Calculated properties

ωB97M-V/C-PCM//B3LYP-D4 run on the aqueous cleavage of the Si-O bond of Si(CF3)(OH)2-OSiH3 (a cluster model of a low-k film or a silane's monolayer) by F⁻, 3 further explicit waters, etchant at 1 mol/L, associative path (remark: this method missed its lab check) finished: ΔG‡ at 25 °C (maximum rise in G from the reactants or any prior minimum) = 72.1 kJ/mol, decadic logarithm of the Eyring–Polanyi rate per bond in s⁻¹ at 25 °C with etchant at 1 mol dm⁻³ = 0.2
ωB97M-V/C-PCM//B3LYP-D4 run on Al–N bond cleavage in Al(OH)2(H2O)-NHAl(OH)2(H2O) (a cluster model of AlN) by HF2⁻ in aqueous solution, extra explicit waters: 3, etchant: 1 M, path: new group binds to the metal first (remark: this method missed its lab check; the metal has fewer neighbors than in many solids, so may react far more easily than its film; the metal may hold too few waters; ωB97M-V's barriers on metals are below measured ones; forms with a further bridge, which can be much lower, were left out) finished: ΔG‡ at 25 °C (maximum rise in G from the reactants or any prior minimum) = 33.3 kJ/mol, decadic logarithm of the Eyring–Polanyi rate per bond in s⁻¹ at 25 °C with etchant at 1 mol dm⁻³ = 7.0
LC-ωPBE-D3(BJ)/SMD//B3LYP-D4 run on the aqueous cleavage of the B-O bond of B(OH)2-OSi(OH)3 (a cluster model of borosilicate glass) by H3PO4 with H3O⁺, 3 further explicit waters, etchant at 1 mol/L, its parts already together, associative path (remark: this method missed its lab check) finished: ΔG‡ at 25 °C (maximum rise in G from the reactants or any prior minimum) = 60.9 kJ/mol, per-bond log10 TST rate (rate in s⁻¹) for 1 M preassociated etchant at T = 25 °C = 2.1
r²SCAN-D4/SMD//B3LYP-D4 run on splitting of the germanium model compound GeH2(GeH3)-GeH3 at the Ge-Ge bond by the OH⁻ anion in water, 6 more waters included explicitly, 1 mol dm⁻³ etchant, proceeds directly with no adduct (remark: this method missed its lab check; ωB97M-V's barriers for Ge and SiGe are far above those from measured etch rates) finished: ΔG‡ at 25 °C (maximum rise in G from the reactants or any prior minimum) = 99.9 kJ/mol, decadic logarithm of the Eyring–Polanyi rate per bond in s⁻¹ at 25 °C with etchant at 1 mol dm⁻³ = -4.7
ωB97M-V/SMD//B3LYP-D4 run on breaking of the Si-Ge bond in a cluster model of SiGe, SiH(OH)2-GeH3, by HF with H3O⁺ participation in the aqueous phase, associative reaction path, 1 M etchant as a preformed complex, 3 added explicit waters (remark: this method missed its lab check; ωB97M-V's barriers for Ge and SiGe are far above those from measured etch rates) finished: ΔG‡ at 25 °C (maximum rise in G from the reactants or any prior minimum) = 73.9 kJ/mol, per-bond log10 TST rate (rate in s⁻¹) for 1 M preassociated etchant at T = 25 °C = -0.1
PBE0-D3(BJ)/SMD//B3LYP-D4 run on SiH2(OH)-SiH3 + HF + H3O⁺ (aqueous Si–Si cleavage, Si cluster model), associative mechanism, not the lowest pathway located, 3 additional explicit waters, preformed etchant complex at 1 mol/L (remark: this method missed its lab check) finished: ΔG‡ at 25 °C (maximum rise in G from the reactants or any prior minimum) = 105.9 kJ/mol
LC-ωPBE-D3(BJ)/SMD//B3LYP-D4 run on breaking of the Si-O bond in a cluster model of SiGe, SiH(GeH3)2-OH, by HF with H3O⁺ participation in the aqueous phase, microsolvated by 3 additional waters, 1 M etchant with its components preassociated, direct no-adduct channel other than the lowest identified (remark: this method missed its lab check) finished: ΔG‡ at 25 °C (maximum rise in G from the reactants or any prior minimum) = 44.9 kJ/mol
r²SCAN-D4/SMD//B3LYP-D4 run on Si-C cleavage by H3PO4(aq) in SiF3-CH2SiH3 (cluster model for SiC or SiCO), associative attack at 1 molar etchant, with 3 more water molecules included explicitly (remark: this method missed its lab check) finished: ΔG‡ at 25 °C (maximum rise in G from the reactants or any prior minimum) = 133.7 kJ/mol, decadic logarithm of the Eyring–Polanyi rate per bond in s⁻¹ at 25 °C with etchant at 1 mol dm⁻³ = -10.6
ωB97M-V/C-PCM//B3LYP-D4 run on Si–O bond cleavage in SiF3-OAl(OH)2(H2O) (aluminum silicate cluster model) by HF2⁻ in aqueous solution, 3 additional H2O treated explicitly, etchant at 1 mol dm⁻³, associative route as a second alternative to the lowest found (remark: this method missed its lab check; the metal has fewer neighbors than in many solids, so may react far more easily than its film; the metal may hold too few waters; forms with a further bridge, which can be much lower, were left out) finished: ΔG‡ at 25 °C (maximum rise in G from the reactants or any prior minimum) = 54.5 kJ/mol
PBE0-D3(BJ)/SMD//B3LYP-D4 run on H3PO4-mediated hydrolytic scission of the Si–O bond in aqueous SiF3-OTi(OH)3 (a molecular model of titanium silicate), associative attack at 1 molar etchant, with 3 more water molecules included explicitly (remark: this method missed its lab check; the metal has fewer neighbors than in many solids, so may react far more easily than its film; the metal may hold too few waters; forms with a further bridge, which can be much lower, were left out) finished: ΔG‡(25 °C, largest rise from reactants or any earlier minimum, incl. off-path) = 59.8 kJ/mol, decadic logarithm of the Eyring–Polanyi rate per bond in s⁻¹ at 25 °C with etchant at 1 mol dm⁻³ = 2.3
ωB97M-V/C-PCM//B3LYP-D4 run on aqueous cleavage of the In-O bond of In(OH)2(H2O)-OSn(OH)3 (a cluster model of an oxide of In, Ga, Zn or Sn, such as IGZO or ITO) by HF2⁻, extra explicit waters: 3, etchant: 1 M, path: new group binds to the metal first (remark: this method missed its lab check; the metal has fewer neighbors than in many solids, so may react far more easily than its film; the metal may hold too few waters; ωB97M-V's barriers on metals are below measured ones; forms with a further bridge, which can be much lower, were left out) finished: ΔG‡ at 25 °C (maximum rise in G from the reactants or any prior minimum) = 59.0 kJ/mol, decadic logarithm of the Eyring–Polanyi rate per bond in s⁻¹ at 25 °C with etchant at 1 mol dm⁻³ = 2.5
LC-ωPBE-D3(BJ)/SMD//B3LYP-D4 run on the aqueous cleavage of the Zn-O bond of Zn(OH)(H2O)2-OZn(OH)(H2O)2 (a cluster model of an oxide of In, Ga, Zn or Sn, such as IGZO or ITO) by oxalic acid, 3 further explicit waters, etchant at 1 mol/L, a path on which the metal first binds the new group (remark: this method missed its lab check; the metal has fewer neighbors than in many solids, so may react far more easily than its film; the metal may hold too few waters; ωB97M-V's barriers on metals are below measured ones; forms with a further bridge, which can be much lower, were left out) finished: ΔG‡ at 25 °C (maximum rise in G from the reactants or any prior minimum) = 28.4 kJ/mol, decadic logarithm of the Eyring–Polanyi rate per bond in s⁻¹ at 25 °C with etchant at 1 mol dm⁻³ = 7.8
ωB97M-V/C-PCM//B3LYP-D4 run on Si–O bond cleavage in SiF3-OSiH3 (SiO2 cluster model) by acetic acid in aqueous solution, 3 additional explicit water molecules, 1 M etchant, associative pathway, not the lowest path found (remark: this method missed its lab check; a structure keeps a stray imaginary mode) finished: ΔG‡ at 25 °C (maximum rise in G from the reactants or any prior minimum) = 73.1 kJ/mol
LC-ωPBE-D3(BJ)/SMD//B3LYP-D4 run on Ge–Si bond cleavage in GeH(SiH3)2-SiH3 (a cluster model of SiGe) by NH2O⁻ in aqueous solution, explicit solvation by 3 further H2O, 1 mol dm⁻³ etchant, direct mechanism involving no adduct, as an alternative to the lowest route found (remark: this method missed its lab check; ωB97M-V's barriers for Ge and SiGe are far above those from measured etch rates) finished: ΔG‡ at 25 °C (maximum rise in G from the reactants or any prior minimum) = 147.6 kJ/mol
LC-ωPBE-D3(BJ)/SMD//B3LYP-D4 run on aqueous oxidation of the Si-H bond of SiH2(SiH3)-H (a cluster model of silicon) by H2O2 with F⁻, multi-step oxidation pathway, 3 extra explicit waters, 1 mol L⁻¹ pre-associated etchant (remark: this method missed its lab check) finished: ΔG‡ at 25 °C (maximum rise in G from the reactants or any prior minimum) = 148.1 kJ/mol, per-bond log10 TST rate (rate in s⁻¹) for 1 M preassociated etchant at T = 25 °C = -13.2
PBE0-D3(BJ)/SMD//B3LYP-D4 run on the aqueous cleavage of the Sn-O bond of Sn(OH)3-OSn(OH)3 (a cluster model of SnO2) by HF2⁻, 6 further explicit waters, etchant at 1 mol/L, a path on which the metal first binds the new group (remark: this method missed its lab check; the metal has fewer neighbors than in many solids, so may react far more easily than its film; the metal may hold too few waters; ωB97M-V's barriers on metals are below measured ones; forms with a further bridge, which can be much lower, were left out) finished: ΔG‡ at 25 °C (maximum rise in G from the reactants or any prior minimum) = 55.9 kJ/mol, decadic logarithm of the Eyring–Polanyi rate per bond in s⁻¹ at 25 °C with etchant at 1 mol dm⁻³ = 3.0